Calculated properties

compound, space group, case, functional, remark, result
o-HfO2, Pca21, point defect W_Hf, r2SCAN with HSE06 band edges, such peaks were too low in GaN, emission peak energy for radiative electron capture in charge state +2 2.30 eV
a-In–Ga–Zn–O with cation ratio In:Ga:Zn = 3:2:1, -, "In atom (bonded to 5 O at 2.07 to 2.22 Å), defect-free, melt-quenched sample 2", HSE06 on r2SCAN geometries, "such values missed their lab check, which had only other elements; a learned potential made the glass", ¹¹⁵In nuclear quadrupole coupling constant (C_Q) 261 MHz
Cu, Fm-3m, Nb substituting for Cu at the (111) coherent twin boundary, r2SCAN, not checked against measurements, "ΔE_seg (site adjacent to the fault plane, nearest position, negative = segregation favored) 0.055 eV; minimum segregation energy among sites near the fault, negative if attractive -0.007 eV"
uncovered (0001) face of ruthenium, -, "Si atom (in BrSi; bonded to Br, and to 3 Ru of the surface) of reacted SiBr4 (split into BrSi (on Ru) and 3 × Br (on Ru)), at a coverage of 0.99/nm²", PBEsol ΔSCF on r2SCAN+rVV10 geometries, "its lab check passed, but had no case like this; other products may be lower", Fermi-referenced Si 2p3/2 XPS binding energy calibrated to a single measured peak 99.43 eV
gas-phase reaction Mn(dmae)2 → Mn(dmae) + dmae, -, dmae: 2-dimethylaminoethoxo, a collision-limit estimate on PBE0-D3(BJ), not checked against measurements; the functionals disagree widely, log10 of the upper-bound first-order rate constant (s⁻¹) in the high-pressure limit at 200 °C -23.2; log10 of the upper-bound first-order rate constant (s⁻¹) in the high-pressure limit at 300 °C -15.5; log10 of the upper-bound first-order rate constant (s⁻¹) in the high-pressure limit at 400 °C -10.0
amorphous InGaZnO4 (cooled at 3 K/ps), -, "O atom (bonded to 2 In and 1 Ga; 3.02 Å from the defect) at an O vacancy holding two H (charge +2; as one H on metal and a hydroxyl; the missing O was bonded to 2 In and 1 Zn; nearest metals In at 2.1 Å, Zn at 2.1 Å, In at 2.2 Å, Ga at 2.9 Å and Zn at 3.4 Å)", r2SCAN, "not checked against measurements; a learned potential made the glass; without the cell's charged background, about 0.2 eV higher per unit of positive charge; with the core hole its sign may differ", "initial-state contribution to the O 1s binding energy shift from the average over O atoms in the defect-free film 0.05 eV; O 1s binding energy shift without final-state effects, relative to the same atom in the absence of the defect 0.46 eV"
Si-O hydrolysis of Si(NH2)3-OSiH3 (SiON cluster model) by H2O(l), -, "microsolvated by 3 additional waters, in pure water, associative channel", DLPNO-CCSD(T)/CBS//B3LYP-D4 plus ωB97M-V/SMD solvation, this method missed its lab check, "reactant-complex free energy at 25 °C, referenced to the free reactants 14.8 kJ/mol; ΔG‡(TS1) vs. separated reactants (Si–O formation + H transfer, 25 °C) 79.8 kJ/mol; relative Gibbs energy of intermediate 1 (adduct, 25 °C, separated reactants = 0) 78.9 kJ/mol; ΔG(IM2) relative to isolated reactants (adduct, T = 25 °C) -6.2 kJ/mol; free energy of the H-transfer transition state TS3 relative to the isolated reactants at 25 °C 21.2 kJ/mol; Gibbs energy ΔG at 25 °C of the third intermediate (an adduct) referenced to infinitely separated reactants 1.9 kJ/mol"
amorphous In-Ga-Zn oxide (In:Ga:Zn = 4:2:3), -, "O atom (bonded to 4 In; 2.43 Å from the defect) at an O vacancy holding one H (charge -1; as H on metal; the missing O was bonded to 3 In; nearest metals In at 1.4 Å, In at 2.1 Å, In at 2.3 Å, Zn at 2.9 Å and Zn at 3.3 Å)", LAK on r2SCAN geometries, "such values missed their lab check; a learned potential made the glass; it may ionize in a larger cell; metals trap two of the electrons, and in HSE06 such forms are almost never as stable as charge +1", ¹⁷O quadrupolar coupling constant C_Q 3.34 MHz
the aqueous cleavage of the Nb-O bond of NbO(OH)2-ONbO(OH)2 (a cluster model of Nb2O5) by HF with H3O⁺, -, "3 further explicit waters, etchant at 1 mol/L, its parts already together, a second alternative to the lowest path found, a path on which the metal first binds the new group", r2SCAN-D4/SMD//B3LYP-D4, "this method missed its lab check; rough, as a constrained structure stands in for a saddle; the metal has fewer neighbors than in many solids, so may react far more easily than its film; the metal may hold too few waters; ωB97M-V's barriers on metals are below measured ones; forms with a further bridge, which can be much lower, were left out", activation free energy at 25 °C (largest rise from the reactants or any earlier minimum) 41.3 kJ/mol
formation of [HfF4(H2O)2] from [HfF3(H2O)5]⁺ and F⁻ in aqueous solution with release of 3 H2O, -, -, LC-ωPBE-D3(BJ)/SMD//B3LYP-D4 with no outer waters, the same calculation in ωB97M-V/SMD missed its lab check; the method's mean absolute error on like measurements is 8.8 log units; a structure keeps a stray imaginary mode, log K for binding at 25 °C 25.9
one Ti atom on suspended single-layer 1H-WSe2 with one O substituting for Se on the upper side, -, -, HSE06+rVV10 on r2SCAN+rVV10 geometries, "not checked against measurements; a trap on the path costs more to leave; from below, a trap on the path costs more to leave; assumes that the spin changes freely", "through-layer migration barrier for an atom landing on the upper face, relative to its landing site 2.20 eV; out-of-plane diffusion barrier across the sheet from the bottom side, from the landing site 0.83 eV"
"W native oxide, modeled as a-WO3 with 4.1 OH/nm²", -, "reaction O-H* + Ru(cymene)(chd) → O-Ru(chd)(cymene·H)* (Ru(cymene)(chd) = (1,3-cyclohexadiene)(p-cymene)ruthenium), in-plane cell area 1.46 nm², pressure of the gas 10 Pa", transition-state theory on r2SCAN+rVV10, this method missed its lab check on sticking probabilities; a lower path may exist; an electron probably moves on adsorption; one patch of a glass that a learned potential made; the adsorbed molecule is an ion, "E_a(from adsorbed state, 250 °C) in the Arrhenius rate law 1.86 eV; log10 of the frequency factor for reaction of the adsorbed molecule in s⁻¹ at 250 °C 13.5; base-10 logarithm of the unimolecular rate constant from the adsorbed state in s⁻¹ at 250 °C -4.4; log10 of the forward turnover frequency in s⁻¹ at 250 °C, neglecting the reverse reaction -8.0"